[r2SCAN meta-GGA] CsCl-type RuTi(110) surface, film 6.5 angstroms in thickness: E_vac − EF = 4.6 eV
[PET-OMAD-S (machine-learned potential)] In6As5Sb in Cm: heat of formation = -0.2 eV per atom
[DFT (PBE)] Li15Si4 in I-43d, germanium atom occupying a silicon lattice site (Ge_Si), 1 out of 8 (remark: doubtful): density of states within about 0.4 eV of the Fermi energy = 0.245 states/eV per atom
[SCAN] Cd6Te5Se(10-10) surface in P31m, film 13.9 angstroms in thickness (remark: doubtful: it includes the strain energy of another functional's geometry): surface energy γ = 0.2 J/m2
[DFT (PBE)] WSSe in P3m1, sheet, 4 layers (remark: doubtful): conduction band minimum below the vacuum level = 3.3 eV
[DFT (PBEsol)] CoSi2 (cobalt disilicide) in P4/mmm: density of states within about 0.2 eV of the Fermi energy = 0.586 states/eV per atom, average Fermi velocity = 2.979 10⁵ m/s, maximum spin magnetic moment on a single atom = 0.084 μB, spin polarization near EF = -21.68 %
[DFT-LDA] GaInP2 in Amm2: harmonic average of the effective mass of holes over crystal directions = 0.151 m0
[PET-OMat-S+D3(BJ) (machine-learned potential)] BiSbS3 in R3m, 2D form, layer count 1: cleavage energy = 0.3 J/m2
[vdW-DF-C09] PtTiS2Se2 in P-3m1: density of states within about 0.4 eV of the Fermi energy = 0.212 states/eV per atom
[DFT (PBE)] high-temperature tetragonal niobium oxyphosphate, germanium atom occupying a phosphorus lattice site (Ge_P), 1 out of 4 (remark: doubtful): total spin magnetic moment of the cell = 0.004 μB, maximum spin magnetic moment on a single atom = 0.000 μB
[DFT (PBEsol)] Co (cobalt), (0001) thin film, ~12 Å thick: E_vac − EF = 5.2 eV
[DFT (PBE)] AlIn3Sb3N in R3m: theoretical density = 5.511 g/cm3, mean nearest-neighbor separation = 2.357 Å, lattice parameter along the a axis = 8.606 Å, c lattice constant = 10.58 Å, ⟨dNN⟩ for In = 2.308 Å, ⟨dNN⟩ for Al = 1.898 Å
[DFT (PBE)] wurtzite indium arsenide: lattice parameter along the a axis = 4.368 Å, c lattice constant = 7.176 Å, theoretical density = 5.314 g/cm3, mean nearest-neighbor separation = 2.678 Å, shortest nearest-neighbor distance = 2.678 Å; vs expt.: a = 4.274 Å (wurtzite); InAs (F-43m): density = 5.66 g/cm³ (given as specific gravity)
[DFT (PBEsol)] Pb2Si2Ge3C in Fmm2: density of states within about 0.4 eV of the Fermi energy = 0.333 states/eV per atom
[DFT (PBEsol)] ScTaO4 (scandium tantalate) in P2_1 (remark: doubtful): harmonic average of the effective mass of holes over crystal directions = 3.323 m0
[PW91] YSc2N3 in P-3m1, (10-10) surface, 5.6 Å film: density of states within about 0.2 eV of the Fermi energy = 0.401 states/eV per atom
[TPSS] GaSe (gallium selenide), 2D form (remark: doubtful: it includes the strain energy of another functional's geometry): heat of formation = -0.6 eV per atom
[DFT (PBEsol)] MoHfCN in P3m1, neutral carbon-on-nitrogen antisite (C_N), calculated in a cell of 36 atoms: avg. 1NN radial relaxation around the defect (+ outward, − inward) = 0.001 Å, largest displacement magnitude among host-lattice atoms = 0.009 Å
[DFT (PBE)] AlB3As4 in P-43m: average volume per atom = 16 A^3/atom
[DFT (PBEsol)] MoSiO4 in Cmmm: bulk modulus K = 294 GPa
[DFT-LDA] Ni in Fm-3m, (111) surface, 4.0 Å film: density of states within about 0.2 eV of the Fermi energy = 1.931 states/eV per atom, spin polarization near EF = -81.86 %, maximum spin magnetic moment on a single atom = 0.748 μB
[DFT-LDA] VCoSi, (110) film, about 12 Å thick (on the ordered crystal's own axes): E_vac − EF = 4.6 eV
[PET-OMat-S (machine-learned potential)] YErNi2Sb2 in P-4m2: average volume per atom = 21 A^3/atom
[r2SCAN meta-GGA] Ti4ZrHfN6 in P-1, neutral oxygen at an interstitial site (O_i), calculated in a cell of 24 atoms: density of states within about 0.4 eV of the Fermi energy = 0.350 states/eV per atom
[HSE06@PBE] NbTaLi2O6 in R3: calculated energy band gap = 5.5 eV
[DFT (PBEsol)] B2PSb(11-20) surface in P3m1, film 6.9 angstroms in thickness (remark: doubtful: it includes the strain energy of another functional's geometry): surface energy γ = 1.0 J/m2
[r2SCAN meta-GGA] GeSi2C2Sn in P3m1, neutral germanium monovacancy (V_Ge) (site 2 of 2), calculated in a cell of 48 atoms: avg. 1NN radial relaxation around the defect (+ outward, − inward) = -0.544 Å, largest displacement magnitude among host-lattice atoms = 1.870 Å
[r2SCAN meta-GGA] zinc blende SnGe(110) surface, 8.6 Å layer with hydrogen surface passivation: conduction band minimum below the vacuum level = 3.6 eV
[PBE+U+D3(BJ)] Cu3InO2(0001) surface in R-3m, film 9.8 angstroms in thickness: VBM depth below vacuum = 4.6 eV
[DFT (PBEsol)] Tl2Au(101) surface in I4/mcm, film 11.1 angstroms in thickness: E_vac − EF = 3.8 eV
[PET-OMAD-S (machine-learned potential)] GaIn2As3 in Cm, neutral gallium-on-arsenic antisite (Ga_As) (next to 2 Ga and 2 In), (001) biaxial strain ε = -1%, 30-atom cell, relative to the pure elements: ΔEf = 1.7 eV
[DFT (PBE)] HfZrTiN3 in P3m1: density of states within about 0.4 eV of the Fermi energy = 0.335 states/eV per atom